Computed values

| Crystal | Symmetry | Case | Theory | Remark | Density of states within about 0.4 eV of the Fermi level [states/eV per atom] |
|---|---|---|---|---|---|
| A15 Nb3Ge | Pm-3n, #223 | Y replacing Nb, 1 out of 24 | DFT-HSE06 | doubtful: the average over energy may be far from the value at the Fermi level itself, and can even change the other way | 0.777 |